r²SCAN+rVV10 shifted to the HSE06 gap gives monoclinic Bi₂Na₃Te₆U [#12] a computed onset–gap separation (E_onset − E_gap) of 0.13 eV, a threshold energy for direct absorption of 10 per micrometer of 3.22 eV, a direct optical absorption coefficient α at λ = 589 nm of 6.6 per μm and a η_max of an ideal 0.5 μm thick solar cell (direct transitions only) of 26.0 %. DFT-r2SCAN predicts that orthorhombic HgLiO₈Pu₂ [#65] has an electron effective mass along the c axis of 0.20 m0 and a conduction-band effective mass along b of 37 m0.